First-principles data

When Sr3LaAu4 (space group Im-3m) is calculated with r²SCAN, the states at the Fermi level is 0.71 per eV per atom.

When TiBe₁₂ (space group I4/mmm) is calculated with r²SCAN, the states at the Fermi level is 0.22 per eV per atom.

When sigma-phase V₂Co is calculated with r²SCAN, the states at the Fermi level is 0.95 per eV per atom.

When WFeCo₂ (space group Fm3̄m) is calculated with r²SCAN, the states at the Fermi level is 0.57 per eV per atom.

When W₅Sb₄ (space group I4/m) is calculated with r²SCAN, the states at the Fermi level is 0.52 per eV per atom.

When BaHfCuAs3 (space group Cmcm) is calculated with r²SCAN, the states at the Fermi level is 0.17 per eV per atom.

We ran r²SCAN on MgAg₃Al (space group P2₁/c) and found that its states at the Fermi level is 0.29 per eV per atom.

We ran r²SCAN+rVV10 on Ca5Sb2 (space group C2/c) and found that its states at the Fermi level is 0.43 per eV per atom.

We ran r²SCAN on ScPdSn (space group P6̄2m) and found that its states at the Fermi level is 0.28 per eV per atom.

When Cu₁₃Ga₂ (space group P1̄) is calculated with r²SCAN, the states at the Fermi level is 0.29 per eV per atom.

When TiNb₆Mo (space group Cmmm) is calculated with r²SCAN, the states at the Fermi level is 1.21 per eV per atom.

We ran r²SCAN on Sc₂CrSi₂ (space group C2/m) and found that its states at the Fermi level is 0.49 per eV per atom.

When Sr₃PdSn₃Bi₂ (space group P6̄2m) is calculated with r²SCAN+rVV10, the states at the Fermi level is 0.43 per eV per atom.

We ran r²SCAN on Mn5Pt6Ga (space group Immm) and found that its states at the Fermi level is 0.28 per eV per atom.

We ran r²SCAN on TbNi₄B (space group P6/mmm) and found that its states at the Fermi level is 0.37 per eV per atom.

We ran r²SCAN+rVV10 on Ba₂CuSnS₅ (space group Cmc2₁) and found that its states at the Fermi level is 0.31 per eV per atom.